Simulation summary

compound, case, functional, remark, result
Al(acac)I2(a) → AlI₂(a) + acac(a) on Al-terminated NiAl(100), acac: acetylacetonate, optB88-vdW//rev-vdW-DF2, this method puts whole depositions too far uphill; an adsorbate has partly split, ΔE_rxn (species adsorbed separately) 0.10 eV
dissociation of cyclo[CH(SiCl)CHCHCHCH]* into cyclo[CH(Si)CHCHCHCH]* and Cl* on Sc/Si-terminated ScSi(010) (c < a < b setting), -, optB88-vdW//rev-vdW-DF2, not checked against measurements, ΔE_rxn (species adsorbed separately) -1.96 eV
CC(O)CO* dissociation into CCO* and CO* on Ir(100), -, RPBE//rev-vdW-DF2, not checked against measurements, ΔE_rxn (species adsorbed separately) -1.63 eV
"amorphous Si₂₈B₆P₄O₇₅ (BPSG, 3 B : 2 P : 14 Si)", "reaction B-O + H2S → B-SH + H-O of one molecule with one B-O bond, at one 1.36 Å bond picked as typical, with the attacked B bonded to 3 O, and the leaving O to 1 B and 1 Si at an angle of 137° to the bond", PBE0-D3(BJ) on r2SCAN+rVV10 geometries, the same calculation in r2SCAN+rVV10 missed its lab check on reaction energies; the glass is a bond-switching model; the attacked bond doesn't fully break, product-state energy with the free molecule plus empty glass as the zero of energy (negative = more stable) 0.85 eV
a-SiO₂ at a surface coverage of 4.1 OH/nm², "reaction O-H* + O-B(OEt)2* → (O)2B(OEt)* + EtOH (later ligand exchange; following O-H* + B(OEt)3 → O-B(OEt)2* + EtOH; the grafted B is bonded to one O of the surface), 1.45 nm² cell", HSE06-D3(BJ)//r2SCAN+rVV10, not checked against measurements; one patch of a glass that a learned potential made, ΔE_rxn (to separated products) 1.01 eV; surface reaction energy before desorption of the gaseous product 0.70 eV; E_des of the gas-phase product 0.32 eV
Al(CH₂CHCH₂)I₂* → AlI₂* + CH₂CHCH₂* on Al-terminated Ni₂Al₃(101̄1), -, r2SCAN+rVV10//rev-vdW-DF2, this method puts whole depositions too far uphill, ΔE_rxn (species adsorbed separately) 0.02 eV
otherwise clean Si(001)-(2×1) with one subsurface Ge atom directly below the reaction site, "reaction GeH3* → GeH2* + H* (decomposition of an adsorbed fragment; the group's H moves to a surface Si atom that is two bonds from its site) at the two atoms of one dimer (Si-GeH3 and Si-H), 2.36 nm² cell", RPBE//r2SCAN+rVV10, not checked against measurements, reaction energy (negative = exothermic) 0.62 eV; ΔEr to the product at the lowest-energy site found -0.92 eV
the reaction Al(CH3CH(CH2)CH3)(Cp)* → Al(CH3CH(CH2)CH3)* + (Cp)* on Al/Cu-terminated θ-CuAl2(101), -, RPBE//rev-vdW-DF2, this method puts whole depositions too far uphill, ΔE_rxn (species adsorbed separately) -0.24 eV